crystal & case & functional & remark & abs(E$_{vac}$(top face) − E$_{vac}$(bottom face)) [eV] \\
\hline
freestanding (010)-oriented monoclinic HfO$_2$ (P21/c) thin film with a thickness of 6 cation layers & with 2 HCl taken up on each face per 26 Å² cell & PBEsol on r²SCAN+rVV10 geometries & not checked against measurements; sensitive to the arrangement of H & 0.00 \\
a free-standing (001) film of 6 cation layers cut from tetragonal (P42/nmc) Hf0.5Zr0.5O2 & indexed on a 3.6 × 3.6 × 5.2 Å cell, Hf and Zr in alternate planes, with 3 H2O taken up on each face per 26 Å² cell & r²SCAN+rVV10 & not checked against measurements; the film left that phase as it relaxed, and what it became depends on the search; some molecules are loosely bound and turn easily; sensitive to the arrangement of H & 0.00 \\
freestanding (001)-oriented monoclinic ZrO$_2$ (P21/c) thin film with a thickness of 6 cation layers & with 1 × (O replaced by NH) on each face per 27 Å² cell & PBEsol on r²SCAN+rVV10 geometries & not checked against measurements; sensitive to the arrangement of H & 0.00 \\